According to PET-OMat-S (machine-learned potential), potassium hexahydridoplatinate(IV) (K₂PtH₆) (Fm3̄m) (biaxial ε∥ = +2.4%, (110) plane) has a cell volume per atom of 15.9 A^3/atom.

According to PET-OMAD-S+D3(BJ) (machine-learned potential), Y2ScInN4 (I4/mmm) (+2% biaxial strain in the (110) plane, other dimensions held) has a softest optical mode frequency at q = 0 (negative if unstable) of 87.06 cm^-1.

At the PBE level, a 2D sheet of WMoO₆ shows a ΔHf of -2.00 eV per atom.

According to PBEsol, Ga₂AlPAs₂ (I4̄m2) has an electron effective mass m* of 0.08 m₀.

At the PET-OMAD-S (machine-learned potential) level, ZrCd₂ (I4/mmm) (+3% biaxial (001) strain at constant perpendicular cell length) shows a softest optical mode frequency at q = 0 (negative if unstable) of 88.75 cm^-1.

According to PBEsol, ZnBi₂SnO₆ (R3) has an electron effective mass m* of 1.07 m₀.

According to PET-OMat-S (machine-learned potential), HfMoSi₂C₄ (P3m1) has a ΔHf of 0.06 eV per atom.

According to PBE+D3(BJ), PbSiP2 (R3m) (at 1 GPa) has a dilatation ΔV/V of -3.049 %.